Computed values

According to PET-MAD-S 1.6 (machine-learned potential), TaCr$_{3}$CN$_{3}$ (P3m1) has a lowest optical-branch frequency at the BZ center (negative for an imaginary mode) of 138.0 cm^-1.
At the MACE-MPA-0 (machine-learned potential) level, MnCrGa2 (Fm-3m) shows a lowest optical-branch frequency at the BZ center (negative for an imaginary mode) of 100.9 cm^-1.
At the PET-OMat-S (machine-learned potential) level, In3Au2CuSn6 (P-3m1) shows a lowest optical-branch frequency at the BZ center (negative for an imaginary mode) of 21.01 cm^-1.
At the GGA-PBEsol level, half-Heusler PtTiGe (F$\bar{4}$3m) shows a lowest optical-branch frequency at the BZ center (negative for an imaginary mode) of 198.3 cm^-1, an orientationally averaged electronic relative permittivity ε$_{r}$,∞ of 19.15, a polarization-averaged long-wavelength refractive index of 4.376 and a birefringence Δn (n$_{e}$ − n$_{o}$) of 0.000.
According to rev-vdW-DF2, marcasite-type RuSb2 (Pnnm) (+2% biaxial strain in the (001) plane) has a lowest optical-branch frequency at the BZ center (negative for an imaginary mode) of 85.45 cm^-1.
At the GGA-PBEsol level, HgCo$_{2}$Ti (Fm$\bar{3}$m) shows a lowest optical-branch frequency at the BZ center (negative for an imaginary mode) of 195.4 cm^-1.
At the MEAM (force field) level, CoFeMn$_{2}$ (P4/mmm) shows a lowest optical-branch frequency at the BZ center (negative for an imaginary mode) of 100.2 cm^-1.
According to rev-vdW-DF2, MoWSe$_{3}$Te (P3m1) (under biaxial strain of +1.6% in the (0001) plane) has a lowest optical-branch frequency at the BZ center (negative for an imaginary mode) of 24.40 cm^-1.
At the SevenNet-l3i5 (machine-learned potential) level, Sn2Si3C2Ge3 (R3m) (remark: doubtful: it relaxed to a cell whose proportions differ from the given one's by over 8%) shows a lowest optical-branch frequency at the BZ center (negative for an imaginary mode) of 25.09 cm^-1.
According to PET-OMat-S (machine-learned potential), hexagonal nickel(II) telluride (-2% uniaxial strain parallel to [0001]) has a lowest optical-branch frequency at the BZ center (negative for an imaginary mode) of 93.58 cm^-1.
At the MACE-MPA-0 (machine-learned potential) level, Cd$_{4}$SeTe$_{3}$ (P3m1) (under biaxial strain of -2% in the (0001) plane) shows a lowest optical-branch frequency at the BZ center (negative for an imaginary mode) of 22.18 cm^-1.
At the GGA-PBE level, wurtzite boron nitride (under biaxial strain of -2.4% in the (0001) plane) shows a lowest optical-branch frequency at the BZ center (negative for an imaginary mode) of 476.0 cm^-1.
At the GGA-PBEsol level, Mg3ZnO4 (Cmmm) (-2.4% uniaxial strain along [010]) shows a lowest optical-branch frequency at the BZ center (negative for an imaginary mode) of 149.0 cm^-1.
At the PBE+D3(BJ) level, MoWS$_{4}$ (P$\bar{6}$m2) (under biaxial strain of +1% in the (0001) plane) shows a lowest optical-branch frequency at the BZ center (negative for an imaginary mode) of 33.56 cm^-1, an orientationally averaged electronic relative permittivity ε$_{r}$,∞ of 12.30 and a polarization-averaged long-wavelength refractive index of 3.507.
According to MACE-MPA-0 (machine-learned potential), Hf1 O8 Ru1 Ti2 (C2/m, no. 12) has a lowest optical-branch frequency at the BZ center (negative for an imaginary mode) of -134.3 cm^-1.
At the SevenNet-0 (machine-learned potential) level, Pt$_{8}$GeSi$_{7}$ (Pm) shows a lowest optical-branch frequency at the BZ center (negative for an imaginary mode) of -27.84 cm^-1.